Simulation summary

crystal & theory & remark & formation energy relative to CH$_{4}$(g), H$_{2}$O(g) and H$_{2}$(g) [eV] \\
\hline
CH$_{3}$O_ads on ruthenium (10$\bar{1}$5) & rev-vdW-DF2 & this method missed its lab check & -0.03 \\